When Si2GeO6 (space group C222, no. 21) is calculated with DFT (PBEsol) (remark: doubtful), the orientationally averaged effective hole mass (harmonic average) is 2.996 mₑ.
When neutral Zr_Hf in ZrHfSe2Te2 (space group P2/m, no. 10) (24-atom supercell, referenced to the pure elements) is calculated with optB88-vdW (remark: doubtful: it includes the strain energy of another functional's geometry), the energy of formation is 0.0 eV.
When MoOS (space group F-43m, no. 216) is calculated with DFT (PBE), the maximum atom-resolved spin moment is 1.767 μB.
We ran DFT (PBE) on ZrNiP2(100) (space group P4/nmm, no. 129) (7.2 Å thick) and found that its mean nearest-neighbour distance is 2.392 angstrom, its film thickness t from the outermost nuclear positions is 5.707 angstrom and its shortest interatomic distance is 2.152 angstrom.
We ran RPBE on neutral V_Ge (site 2 of 2) in 4H-Ge (32-atom supercell, referenced to the pure elements) (remark: doubtful: it includes the strain energy of another functional's geometry) and found that its energy of formation is 2.0 eV.
We ran LAK on Al_Si (site 3 of 4) in ordered Si0.5Ge0.5 (space group P1, no. 1) (1 out of 16) (remark: doubtful: it includes the strain energy of another functional's geometry) and found that its energy of substitution is 0.8 eV.
We ran DFT (PBE) on Al2CuAg (space group P4mm, no. 99) (remark: doubtful) and found that its average band velocity magnitude at E_F is 7.885 10⁵ m/s.
When Ni3Co2Fe(110) (space group P4mm, no. 99) (5.2 Å thick) is calculated with r2SCAN meta-GGA (remark: doubtful: it includes the strain energy of another functional's geometry), the γ_surf is 2.5 J/m2.